First-principles data

With PET-OMat-S+D3(BJ) (machine-learned potential), we obtain for neutral H in an interstitial position in InGaSe₂ (P6̄m2) (pure-element reservoirs, 32-atom supercell) an E_form of 0.72 eV.
With DFT (PBE), we obtain for the (001) surface of KSbSe₂ (P2/c) (6.3 Å thick film) an ionization energy of 4.89 eV.
Calculations on the (001) surface of Cu (Fm-3m) (7.2 Å film) with DFT (PBEsol) yield a work function φ of 4.63 eV. Experimentally, the (001) surface of Cu (Fm-3m) has a work function of 4.59 eV (fcc, single crystal, (001) face).
Calculations on the (11-20) surface of AlBN2 (P3m1) (8.6 Å film) with DFT (PBE) yield an ionization energy of 5.11 eV.
Calculations on the (010) surface of GaAlAs2 (Cm) (6.0 Å film) with DFT (PBEsol) yield an average distance from each atom to its closest neighbor of 2.442 Å, a distance between the top and bottom atomic planes of the slab of 4.465 Å and a minimum atomic pair distance r_min of 2.417 Å.
Calculations on the (0001) surface of tripotassium phosphide (P6₃/mmc) (15.2 Å thick film) with HSE06@PBE yield an ionization energy of 2.55 eV.
With DFT (PBE), we obtain for the (010) surface of InAlN2 (Pmc21) (5.8 Å film) an ionization energy of 5.23 eV.
With PBE+rVV10L, we obtain for a two-dimensional crystal of In₅GaTe₆ an electron affinity χ of 3.84 eV.